DFT results

Crystal	Space group	Case	Functional	Result
Ni4AgSe8	F-43m, #216	under uniaxial strain of +2.4% in the [111] direction	GGA-PBEsol	near-Fermi-level density of states (DOS, window half-width ≈ 0.4 eV) 0.589 states/eV per atom; strain energy Es 1.922 meV atom⁻¹; uniaxial tensile stress (negative in compression) 1.272 GPa
Re3Pd5	P2/m, #10	keeping the Mn3Pd5 lattice	GGA-PBEsol	near-Fermi-level density of states (DOS, window half-width ≈ 0.4 eV) 1.143 states/eV per atom
Tl2BiO5	C2/c, #15	-	AM05	near-Fermi-level density of states (DOS, window half-width ≈ 0.4 eV) 0.207 states/eV per atom
HfTiV2Ge2	Cmmm	-	r2SCAN meta-GGA	near-Fermi-level density of states (DOS, window half-width ≈ 0.4 eV) 0.565 states/eV per atom; configurational energy (I4mm ordering taken as zero) 2.568 meV atom⁻¹
Rh4CoPtAl6	P4/mmm, #123	-	WC	near-Fermi-level density of states (DOS, window half-width ≈ 0.4 eV) 0.336 states/eV per atom; spin polarization P close to the Fermi level 2.30 %; largest on-site spin moment 0.176 μB
IrCo2Pt2	P4/n, #85	-	GGA-PBEsol	near-Fermi-level density of states (DOS, window half-width ≈ 0.4 eV) 1.282 states/eV per atom; spin polarization P close to the Fermi level -13.84 %; largest on-site spin moment 1.620 μB
WMoRuCo5	C2, #5	-2.4% strain along the [010] axis, no transverse cell relaxation	optPBE-vdW	near-Fermi-level density of states (DOS, window half-width ≈ 0.4 eV) 0.902 states/eV per atom
MgAg2TeSe4	P2/m, #10	-	WC	near-Fermi-level density of states (DOS, window half-width ≈ 0.4 eV) 0.327 states/eV per atom
Cu7S5SeTe	R3m, #160	P = 9 GPa	WC	near-Fermi-level density of states (DOS, window half-width ≈ 0.4 eV) 0.650 states/eV per atom
Ca7Bi3O2	I4/mmm, #139	+1.6% isotropic strain within the (001) plane	r2SCAN+D3(BJ)	near-Fermi-level density of states (DOS, window half-width ≈ 0.4 eV) 0.416 states/eV per atom; strain energy Es 2.882 meV atom⁻¹; half-trace of the in-plane stress tensor (compression negative) 1.114 GPa
Zr8CoNiGa2	P422	-	v2-sregTM	near-Fermi-level density of states (DOS, window half-width ≈ 0.4 eV) 1.286 states/eV per atom
VCrC	P-31m, #162	-	HSE06 hybrid DFT	near-Fermi-level density of states (DOS, window half-width ≈ 0.4 eV) 0.405 states/eV per atom